Calculated properties

When TiNbSn4 (I4/mcm, no. 140) is calculated with r²SCAN, the DOS within ~0.4 eV of E_F is 0.576 states/eV per atom.